Computed values

Within r2SCAN+rVV10, the band of the umbrella of CH3 bonded to Si (3 modes per cell) at the reacting site after the step SiMe3(NMe2) → SiMe3* + NMe2* on bare α-quartz SiO2(0001), closed by siloxane bridges (1.4 nm² cell) (remark: such values missed their lab check in r2SCAN+rVV10; the product may have lower forms) is found to have a position of the band's lowest-lying mode in the harmonic approximation of 1260 cm^-1, a position of the band's highest-lying mode in the harmonic approximation of 1274 cm^-1, a harmonic frequency (E ⊥ surface) of 1270 cm^-1 and an ω_harm (E ∥ surface) of 1264 cm^-1.